r²SCAN predicts that Pd6ScCa [No. 123] has an ω_p of 4.20 eV, a Fermi-surface rms average of v_F of 3.76 ×10⁵ m/s, a λ × ρ_0 of 13.0 ×10⁻¹⁶ Ω m², a lowest free-carrier plasma energy of 4.16 eV, a largest principal plasma frequency of 4.22 eV and a resistivity–mean free path product along the best axis of 12.9 ×10⁻¹⁶ Ω m². r²SCAN predicts that Ba2Mg4Sn3Ge [P-4m2] has an ω_p of 4.21 eV, a Fermi-surface rms average of v_F of 9.24 ×10⁵ m/s, a λ × ρ_0 of 28.8 ×10⁻¹⁶ Ω m², a lowest free-carrier plasma energy of 0.67 eV, a largest principal plasma frequency of 5.13 eV and a resistivity–mean free path product along the best axis of 19.5 ×10⁻¹⁶ Ω m².